DFT results

r2SCAN+rVV10 run on hydroxylated α-Al2O3(0001) surface (15.3 bridging OH nm⁻²), reaction O-H* + SiH2Cl2 → O-SiH2Cl* + HCl (first ligand exchange), 1.37 nm² simulation cell (remark: this method missed its lab check on barriers) finished: transition-state energy relative to the adsorbed state = 0.32 eV, ETS − E(separated reactants) = -0.24 eV, reverse barrier (from the adsorbed state) = 0.27 eV, energetic span of the reaction path, desorption included (largest rise from any state to a later one) = 0.67 eV
HSE06 run on an O vacancy near the interface of amorphous Al2O3 on amorphous SiO2, 4.4 Å into the amorphous Al2O3 from interface 1, at a site bonded to 3 Al (remark: one site in one model; not converged with the cell's size; a lower structure may be missing; this method missed its lab check; includes rebonding) finished: ΔQ (+2/0) = 23.2 amu^½ Å
RPBE//rev-vdW-DF2 run on SiCl adsorbed on Ni/Si-terminated NiSi(111) (remark: the same calculation in rev-vdW-DF2 missed its lab check) finished: formation energy E_f with respect to gaseous SiH4, HCl and H2 = -1.41 eV
PBEsol ΔSCF on r2SCAN+rVV10 geometries run on amorphous SiO2 with 4.1 F per nm², C atom (in C4H12HfO4; bonded to 3 H and O; C-O 1.40 Å; one of 3 alike) of reacted Hf(OMe)4 (split into C3H9HfO3 (on O) and CH3O (on Si)), coverage 0.69 per nm² (remark: not checked against measurements; one small patch, and a learned potential made the glass; the surface is metastable, as it has a lower form; other products may be lower) finished: C 1s binding energy shift relative to C bonded to 3 H and O in gas-phase Hf(OMe)4 = -0.10 eV
GGA-PBEsol run on rocksalt (RS) Al0.67Sc0.33N supercell with substitutional doping of 2.08 Be per 100 cations and 2.08 O per 100 anions, zero external stress, random alloy modelled by one Al31Sc16BeN47O SQS (remark: not checked against measurements) finished: a-axis length = 4.209 angstrom
GGA-PBEsol run on wurtzite GaN co-doped with Zn (12.5% of cation sites) and Ti (12.5% of cation sites), zero pressure, one Ga36Zn6Ti6N48 SQS, single-domain state (remark: the same calculation in r2SCAN+rVV10 missed its lab check) finished: piezoelectric coefficient d33 = 4.5 pm/V, piezoelectric coefficient d31 = -2.1 pm/V, piezoelectric coefficient d15 = -3.0 pm/V, clamped-film piezoelectric coefficient d33,f along c = 3.08 pm/V
B2GP-PLYP-D3(BJ)//ωB97X-D3(BJ) run on gaseous Mg(EtCp)2, name: bis(ethylcyclopentadienyl)magnesium (remark: not checked against measurements) finished: VIE = 7.64 eV, adiabatic ionization energy = 7.57 eV
DD-PBE0 on HSE06 geometries run on 4H-carborundum (P63mc, #186), interstitial F atom adjacent to an interstitial F atom, 4H polytype, charge -1, spin 1/2, about Cs symmetry, nucleus: Si with 4 C at 1.85 to 1.89 Å, 4.36 Å from the atom with the most spin, mean of 2 alike (remark: this charge is never the stable one) finished: ∫(ρ↑ − ρ↓) dV over the atom's Voronoi cell = 0.012 electrons
r2SCAN on r2SCAN+rVV10 geometries run on Mo(110)-(2×1) with 0.5 ML of O in threefold hollow sites, C atom (bonded to 2 C and S) of intact adsorbed PhSH, adsorbed at a surface density of 0.89 × 10¹⁴ per cm² finished: Q_Bader of C (ground state) = -0.26 e, net Bader charge of the core-ionized carbon atom, core-hole charge included = -1.25 e, change in adsorbate Bader electron population from the ground state to the core-hole state (overestimates electron transfer) = 0.66
r²SCAN run on cubic Al3Li (Pm-3m, #221), vacant Li site finished: Ω_rel (supercell size: 108 sites) = -5.0 Å3
HSE06-D3(BJ)//r2SCAN+rVV10 run on H-capped silicon (100)-(2×1) surface, one H on each atom of the dimers, reaction pyridine → C5H5N* (in which the surface's Si-Si bond parts), 1.18 nm² periodic slab model (remark: r2SCAN+rVV10 missed its lab check on barriers) finished: ΔE‡ (from the adsorbed state) = 0.87 eV, energy of the transition state with respect to the separated reactants = 0.52 eV
HSE06 ΔSCF run on amorphous In3GaZn2O8 capped with amorphous Al2O3, O atom (bonded to 3 Al at 1.79 to 1.82 Å; 2.4 Å from the defect's centre; 5.0 Å into the amorphous Al2O3 from the interface) at an O vacancy (charge +2; 4.2 Å into the amorphous Al2O3 from the interface) in a stack (remark: atoms' shifts narrowly missed their lab check; one small model of the interface; includes a wider rearrangement of the stack) finished: change in the same atom's O 1s binding energy on introducing the defect = 0.86 eV
r2SCAN + a wind-force scattering model run on trigonal Pd2Al3 (P-3m1, #164), vacancy-mediated Pd self-diffusion jump, hop length 2.93 Å, hop vector (0.33, 0.67, -0.31) in units of the lattice vectors a, b, c (remark: this method missed its lab check; its sign is often wrong in transition metals) finished: wind effective valence times resistivity, K, with the current parallel to the atomic jump (negative sign for a wind force along the electron flow) = -291 micro-ohm cm, product of resistivity and wind effective charge number, K, current along the c axis (negative if the atom is pushed with the electrons) = -326 micro-ohm cm, wind-force coefficient K, product of the wind effective valence and the resistivity, with current normal to the c axis (negative = pushed with the electron flow) = -275 micro-ohm cm
r2SCAN+rVV10 run on isolated slab with 2 metal-atom layers built from bulk P42/nmc ZrO2 in the (110) orientation, indexed in a 3.6 × 3.6 × 5.2 Å basis, double-sided H2O adsorption, 2 per side per 26 Å² cell (remark: not checked against measurements; the bare film was held to its symmetry; sensitive to the arrangement of H) finished: ionization energy shift with respect to the bare film (referenced to the bulk band edge, average of both faces) = -1.43 eV
rev-vdW-DF2 run on dissociation of adsorbed Ta(HBr)NBr4 to adsorbed TaNBr4 and HBr on N-terminated ε-TaN(10-11) (remark: this method puts whole depositions too far uphill) finished: surface reaction energy ΔE, each adsorbate in its own cell = -2.10 eV
HSE06 run on zinc-blende Si0.5Ge0.5, interstitial Si, an ordered alloy, charge -1, spin 1/2, about C1 symmetry, nucleus: Si with 1 Si at 2.37 Å and 3 Ge at 2.41 to 2.42 Å, 2.92 Å from the atom with the most spin (remark: the state is in doubt; probably depends on the cell's size) finished: ∫(ρ↑ − ρ↓) dV over the atom's Voronoi cell = 0.039 electrons, local s-channel spin population (PAW-sphere projection) = 0.013 electrons, atomic p spin population ρp (PAW sphere) = 0.008 electrons, Nd↑ − Nd↓ in the atom's PAW sphere = 0.001 electrons
HISS run on interstitial O2 molecule in 3:1:2 amorphous In-Ga-Zn oxide (ratio In:Ga:Zn), site bordering a void, geometry at charge 0: spin-triplet O2, both O atoms without metal bonds (remark: a learned potential made the glass; not checked against measurements, and a related check on crystals missed; one site in one model) finished: Ec − ε(−1/0) = 0.33 eV
r²SCAN run on InP (F-43m) with S on 3.7% of the P sites (7.3×10²⁰ cm⁻³), periodic array of neutral dopants, at the undoped r2SCAN+rVV10 lattice, no spin-orbit coupling (remark: not checked against measurements; the sampled k-points may miss some valleys) finished: height of the Fermi level above the conduction band bottom in the undoped crystal with the same free-electron density and a uniform neutralising background = 0.945 eV
binary-encounter-Bethe (BEB) theory on Hartree-Fock orbitals with an ωB97M-V threshold run on gaseous AlMe(SH), name: methyl(sulfanyl)aluminium (remark: not checked against measurements) finished: Maxwell-averaged electron ionisation rate coefficient ⟨σv⟩ at Te = 2 eV = 7.7e-16 m³/s, Maxwell-averaged electron ionisation rate coefficient ⟨σv⟩ at Te = 3 eV = 4.4e-15 m³/s, Maxwell-averaged electron ionisation rate coefficient ⟨σv⟩ at Te = 5 eV = 2.2e-14 m³/s, Maxwell-averaged electron ionisation rate coefficient ⟨σv⟩ at Te = 10 eV = 9.2e-14 m³/s
harmonic transition-state theory on optB88-vdW//rev-vdW-DF2 run on *CH2CN → *CHCN + *H on RuAl(100) (Al-terminated) (remark: the same calculation in rev-vdW-DF2 missed its lab check on barriers) finished: 200 °C forward rate constant, log10(k/s⁻¹) = -0.6, 300 °C forward rate constant, log10(k/s⁻¹) = 2.0, 400 °C forward rate constant, log10(k/s⁻¹) = 3.8, base-10 logarithm of the per-site reverse rate constant in s⁻¹ at 300 °C and unit coverages = 3.1
rev-vdW-DF2 with spin-orbit coupling run on 3-layer stack of InSe in AbbA CaaC AbbA stacking, bottom-up stacking notation, uppercase anions, clamped-ion calculation with symmetric dual-gate doping and 300 K carriers (remark: not checked against measurements; rough if the carriers fill a light pocket) finished: Fermi level measured upward from the valence band edge for a 2D hole concentration of 3×10¹³ cm⁻² = 12 meV, Fermi level measured upward from the valence band edge for a 2D hole concentration of 1×10¹³ cm⁻² = 48 meV, Fermi level measured upward from the valence band edge for a 2D hole concentration of 0.3×10¹³ cm⁻² = 81 meV, EF relative to the CBM (ns = 0.3×10¹³ cm⁻²) = 67 meV, EF relative to the CBM (ns = 1×10¹³ cm⁻²) = 146 meV, EF relative to the CBM (ns = 3×10¹³ cm⁻²) = 407 meV
DLPNO-CCSD(T)/CBS//B3LYP-D4 plus ωB97M-V/SMD solvation run on the aqueous reaction H3PO4 + Si(OH)(OSiH3)(NHSiH3)2 → Si(OH)(NHSiH3)2(OP(O)(OH)2) + SiH3(OH), undissociated molecules at 1 mol/L in pure water, no explicit solvent (remark: checked against only a few measurements) finished: Gibbs free energy of reaction at 25 °C = 6.2 kJ/mol
r²SCAN run on a-In-Zn-O (In:Zn = 1:1) containing an Cl_i defect, charge -1, as a chloride ion, with Cl bonded to In at 2.51 Å, Zn at 2.57 Å, Zn at 2.69 Å, Zn at 2.75 Å (remark: a learned potential made the glass) finished: largest harmonic vibrational wavenumber with only the defect atoms free to move = 307 1/cm, Bader charge of that Cl = -0.69 e
ωB97M-V//ωB97X-D3(BJ) run on gaseous Pd(O2CH), name: (formato)palladium (remark: not checked against measurements; lacks the spin-orbit correction) finished: vertical electron affinity = 0.96 eV